{"formula": "BiSb₃SeTe₅", "sg": "Cm, No. 8", "xc": "r2SCAN+rVV10", "calculated smallest direct gap [eV]": 0.237}
{"formula": "NaCaP (sodium calcium phosphide)", "sg": "P6̄2m, No. 189", "xc": "TASK", "calculated smallest direct gap [eV]": 2.412}